Calculated properties

r2SCAN ΔSCF gives an O atom (neighbours Ga at 1.82 Å (which has 4 O), Zn at 1.89 Å (4 O), Zn at 1.90 Å (5 O)) in amorphous InGaZnO4 of low density (5.53 g/cm³) (defect-free, quenched sample 6) (remark: not checked against measurements; a learned potential made the glass) an O 1s core-level binding energy shift relative to the O average in the defect-free film of -0.31 eV.